Crystal  Space group  System  Method  Result
Cd<sub>5</sub>ZnS<sub>4</sub>Se<sub>2</sub>  P3m1  neutral point defect V<sub>S</sub> (site 4 of 4), 36-atom cell  HSE06  calculated maximum gap around the Fermi energy 1.720 eV; calculated gap between the highest occupied and lowest unoccupied levels 1.720 eV
Ag5Cu3  C2/m  -  SevenNet-l3i5 (machine-learned potential)  bulk modulus B<sub>0</sub> 104 GPa
V4Ga2BC  Pm  -  r2SCAN  density 6.304 g/cm3; mean distance to the closest neighbouring atom 2.192 Å; C–neighbour distance averaged over the 6 closest atoms 2.020 Å; B–neighbour distance averaged over the 6 closest atoms 2.061 Å
LaYRu2Zn  Imm2  neutral Y-on-Zn antisite, 30-atom cell, from the pure elements  r2SCAN  defect formation enthalpy ΔH<sub>f</sub> 0.5 eV
P2S3  Pmn21  sheet, 3 layers  rVV10  cleavage energy 0.3 J/m2
ZrPtPd<sub>2</sub>  P4/mmm  neutral point defect Pd<sub>Zr</sub>, 32-atom cell, from the pure elements  PBEsol  defect formation enthalpy ΔH<sub>f</sub> 3.0 eV
ZrTiN(001) surface  C2/m  19.7 Å film  vdW-DF-C09  work function φ 3.2 eV
TiNiSi-type MnNiGe(010) surface  -  3.6 Å film  N12  calculated energy gap 0.0 eV